Simulation summary

## clean Si(001)-2×1 with rebonded SB steps, reaction SiH4(g) → SiH3* + H* (dissociative adsorption) at two neighbouring rebonded atoms at a step's foot (bare Si and bare Si), 4.73 nm² cell
r2SCAN+rVV10 results
remark: the steps were kept buckled, though a level form with spins is lower in some methods
Si-Si distance at the transition state (a bond that the reaction forms): 3.10 Å
H-Si distance at the transition state (a bond that the reaction forms): 1.82 Å
Si-H distance at the transition state (a bond that the reaction breaks): 1.62 Å
lower bound on the transition state's imaginary frequency: 101 cm-1